First-principles data

With r2SCAN+rVV10, we obtain for the band of the C-O stretch of CO bonded to Ru (the lower in wavenumber of 2 such; one mode per cell) at the reacting site before the step O-Ru(C5H5)(CO)2* + H2O → O-Ru(OH)(CO)2* + CpH (earlier: RuCpEt(CO)2 binds at O-H and loses Et as C2H6) on α-cristobalite SiO2(101) with 4.9 single silanols per nm² (1.6 nm² cell) (remark: such values missed their lab check in r2SCAN+rVV10) a harmonic vibrational wavenumber ν̃ of 2035 cm⁻¹ and a harmonic wavenumber ν̃ of the deuterated analogue (D instead of H) of 2035 cm⁻¹.